Compound, System, Theory, Remark, Mixing energy relative to isostructural PtSe2 and ZrSe2 sheets [meV per atom]
Zr3PtSe8, atomically thin sheet, DFT (PBEsol), doubtful: the cell and its end members may not have kept one structure, 83.78